formula, system, theory, remark, "solute segregation energy, referenced to a substitutional site in bulk RuAl (negative values favour segregation) [eV]"
Cu substituting for Al at the Σ5 (310)[001] symmetric tilt grain boundary in CsCl-type RuAl, "substituting on the most open Al site, one solute atom per 0.84 nm²", r²SCAN, not checked against measurements, -0.83